PdSnTe₄ [C2/m] by vdW-DF2 -> energy of formation -0.13 eV/atom
Nb₃VO₁₀ [Pm] by rVV10 (remark: doubtful: the cell and its end members may not have kept one structure) -> energy of mixing from V2O5 and Nb2O5 in the Pmmn structure 13.23 meV/atom
CoAsS₄ [C2/m] by vdW-DF2 -> lowest optical phonon at the zone centre (negative if imaginary) 109.5 cm⁻¹
La₂RhPd [P4/mmm] by PBEsol -> energy of formation -0.66 eV/atom
YZr₂Rh₃ [P4/mmm] by r²SCAN+SOC -> volume 18.6 Å³/atom
Cs₂Sr₂AsSb [P4mm] by PBEsol (remark: doubtful) -> mean electronic relative permittivity 6.390, long-wavelength refractive index (mean over directions) 2.528
Ta₂HfSiC₄ [P3m1] by r2SCAN -> volume 13.6 Å³/atom
NiIn₂ [Fm-3m] by LDA (VWN) -> calculated band gap 0.00 eV
ScSb [P6₃/mmc] by PBEsol -> density of states within about 0.2 eV of the Fermi level 0.124 states/eV per atom
Zr₆AgP₂ [P-62m] by HSE06 -> calculated band gap 0.00 eV
K₂MgZnSTe₂ [Cm] by HSE06 -> calculated band gap 3.03 eV
MoRu₃ [I4/mmm] by PBEsol -> density of states within about 0.2 eV of the Fermi level 0.891 states/eV per atom, mean Fermi velocity 5.031 10⁵ m/s, Drude plasma energy (mean over directions) 7.317 eV, Drude plasma energy (in the basal plane) 7.150 eV, Drude plasma energy (along c) 7.640 eV, resistivity times mean free path, ρλ (mean over directions) 5.846 10⁻¹⁶ Ω m²